formula & system & method & remark & core-level Ni 2p3/2 binding-energy shift (relative to the substrate's own line) [eV] & initial-state part of the Ni 2p3/2 shift (relative to the substrate's own line) [eV] & final-state (screening) part of the Ni 2p3/2 shift (relative to the substrate's own line) [eV] \\
\hline
pristine (010) facet of Pnma NiSi (smallest lattice constant b) & surface Ni atom (bonded to 4 Si, and to C of the adsorbate; 0.3 Å above the adsorbate-free surface's top heavy atom; one of 2 alike) beside intact adsorbed W(CO)6, surface coverage 0.89 nm⁻² & r2SCAN ΔSCF on r2SCAN+rVV10 geometries & its lab check passed, but had no case like this; the thin slab distorts; the surface is metastable, as it has a lower form; a bond of the surface opens & -0.36 & -0.37 & 0.01 \\